InHg2AgS4 (I-42m) by DFT (r2SCAN) → calculated band gap 0.25 eV
InPdNb3Hf (P1) by hybrid DFT (HSE06) → calculated band gap 0.00 eV
ScAlN2 (C2/m) by DFT (PBEsol) → calculated min. direct gap 1.131 eV
AlCuNiTi (F-43m), -1% biaxial strain in the (001) plane by SCAN+rVV10 → average DOS within approximately ±0.2 eV of the Fermi level 0.475 states/eV per atom, average band velocity magnitude at E_F 3.417 10⁵ m/s, strain energy E_s 1.512 meV per atom, average in-plane normal stress (+ tensile, − compressive) -1.790 GPa
MgZn3O4 (P-4m2) by DFT (r2SCAN) → lattice constant a 3.232 Å, cell length c 9.066 Å, calculated density 4.988 g/cm³, mean nearest-neighbour (NN) spacing 1.971 Å
PdGeS4 (P2/m) by r2SCAN+rVV10 → effective mass of electrons 0.36 m0
Ni5Mo (Cmmm), at 2 GPa by PET-OMAD-S (machine-learned potential) → min. optical phonon freq. at Γ (imag. as negative) 175.1 1/cm
copper zinc silicon selenide (Cu2ZnSiSe4) (I-42m) by DFT (r2SCAN) → ΔH_f -0.49 eV/atom
GaSnTlF6 (P3) by TASK → calculated min. direct gap 6.031 eV
V10ZrHf (C2/m) by DFT (r2SCAN) → average DOS within approximately ±0.4 eV of the Fermi level 1.564 states/eV per atom
Mg2GeSiN4 (I-4) by DFT (PBEsol) → effective mass of electrons 0.35 m0
GeBi2SeTe3 (R3m) by BEEF-vdW (remark: without LO-TO splitting) → highest-frequency Γ mode without LO–TO splitting 171 1/cm
Zr2Co2Ag (C2/m) by DFT (LDA) → average DOS within approximately ±0.4 eV of the Fermi level 0.891 states/eV per atom, spin polarisation near the Fermi level -3.76 %, highest spin moment of any atom 0.429 μB
ReCaF6 (R-3) by HSEsol → highest spin moment of any atom 1.777 μB
PtMg2 (C2/c) by DFT (LDA) → average DOS within approximately ±0.2 eV of the Fermi level 0.288 states/eV per atom
Ni3Pt6Nb2Sc (C2/m) by DFT (r2SCAN) → average DOS within approximately ±0.4 eV of the Fermi level 0.749 states/eV per atom, highest Γ-point phonon frequency of the simulation cell 269.2 1/cm, alloy formation enthalpy from the P4/mmm parent compounds ScPt2Ni and NbPt2Ni -51.48 meV per atom